DFT results

compound; space group; functional; enthalpy of formation [eV/atom]
Pb3O2(CO3); Pnma; r2SCAN+rVV10; -1.4
SrPt2Ga; R-3m; PBEsol; -0.7
Na5SbS4Br2; Amm2; PBEsol; -1.0
AgPo2; Pa-3; r2SCAN; 0.0
Al4CrO5(OH)5; Cm; r2SCAN+rVV10; -2.4
Ba2Pt; Pnma; LDA; -0.6
Heusler MgNi2In; Fm-3m; r2SCAN; -0.2
TiFeP; Pnma; r2SCAN; -1.0
Zr2Ir; I4/mcm; LDA; -0.7
RuIr; R-3m; r2SCAN; 0.0
InMo3Te3; P6_3/m; r2SCAN; -0.3
MgAuGa; P-62m; PBEsol; -0.5
LiWO3(OH)·H2O; P1; r2SCAN+rVV10; -1.8
LiTlTe; Pnma; r2SCAN+rVV10; -0.7
Pt3ZnAl5; I-4m2; r2SCAN+rVV10; -0.8
LiPd5Se; P4/mmm; r2SCAN; -0.3